First-principles data

TiNb9 [#123]
functional: r2SCAN
ρ: 8.203 g cm⁻³
average nearest-neighbour interatomic distance: 2.845 angstrom
unit-cell parameter a: 3.300 angstrom
lattice constant c: 16.43 angstrom
mean distance between the titanium site and the 8 closest atoms: 2.863 angstrom

PbSnCdSe3 [I4mm]
functional: r2SCAN
ρ: 6.923 g cm⁻³
average nearest-neighbour interatomic distance: 2.786 angstrom
unit-cell parameter a: 4.265 angstrom
lattice constant c: 17.80 angstrom
mean distance between the cadmium site and the 2 closest atoms: 2.746 angstrom

Pb3In2O5Se [#123]
functional: PBEsol
ρ: 8.959 g cm⁻³
average nearest-neighbour interatomic distance: 2.364 angstrom
unit-cell parameter a: 4.166 angstrom
lattice constant c: 10.79 angstrom
mean radius of the first coordination shell around the lead site: 2.856 angstrom

MgGeS3 [#15]
functional: r2SCAN
ρ: 3.078 g cm⁻³
average nearest-neighbour interatomic distance: 2.266 angstrom
unit-cell parameter a: 12.03 angstrom
b lattice parameter: 11.19 angstrom
lattice constant c: 6.350 angstrom
∠(a, c) of the conventional cell: 102.9 degrees

CuNCO [#6]
functional: rev-vdW-DF2
ρ: 3.878 g cm⁻³
average nearest-neighbour interatomic distance: 1.420 angstrom
unit-cell parameter a: 3.184 angstrom
b lattice parameter: 5.360 angstrom
lattice constant c: 5.389 angstrom
∠(a, c) of the conventional cell: 100.6 degrees

HfCuPb [Pnma]
functional: r2SCAN
ρ: 12.85 g cm⁻³
average nearest-neighbour interatomic distance: 2.685 angstrom
unit-cell parameter a: 6.868 angstrom
b lattice parameter: 4.000 angstrom
lattice constant c: 8.453 angstrom
mean distance between the lead site and the 9 closest atoms: 2.898 angstrom

hexagonal HfB2
functional: r2SCAN
ρ: 11.24 g cm⁻³
average nearest-neighbour interatomic distance: 2.043 angstrom
unit-cell parameter a: 3.134 angstrom
lattice constant c: 3.477 angstrom
mean distance between the hafnium site and the 12 closest atoms: 2.509 angstrom
experimental value: density = 11.2 g/cm³ (hexagonal, theoretical density), a = 3.141 Å (hexagonal)

Sc3Te4 [#220]
functional: PBEsol
ρ: 6.189 g cm⁻³
average nearest-neighbour interatomic distance: 2.919 angstrom
unit-cell parameter a: 8.847 angstrom
mean distance between the scandium site and the 8 closest atoms: 3.068 angstrom

Cd2Ge2Sb3P [#5]
functional: r2SCAN
ρ: 5.481 g cm⁻³
average nearest-neighbour interatomic distance: 2.527 angstrom
unit-cell parameter a: 13.31 angstrom
b lattice parameter: 6.286 angstrom
lattice constant c: 6.191 angstrom
∠(a, c) of the conventional cell: 116.4 degrees

Ca6CrSO7 [F-43m]
functional: r2SCAN
ρ: 3.192 g cm⁻³
average nearest-neighbour interatomic distance: 2.183 angstrom
unit-cell parameter a: 9.685 angstrom
mean distance between the chromium site and the 6 closest atoms: 2.009 angstrom

Nb8Pb [I4/mmm]
functional: r2SCAN
ρ: 9.350 g cm⁻³
average nearest-neighbour interatomic distance: 2.828 angstrom
unit-cell parameter a: 9.960 angstrom
lattice constant c: 3.403 angstrom
mean distance between the lead site and the 8 closest atoms: 2.970 angstrom

AuSi4Sb2 [#12]
functional: r2SCAN
ρ: 6.035 g cm⁻³
average nearest-neighbour interatomic distance: 2.503 angstrom
unit-cell parameter a: 13.84 angstrom
b lattice parameter: 3.797 angstrom
lattice constant c: 6.327 angstrom
∠(a, c) of the conventional cell: 113.8 degrees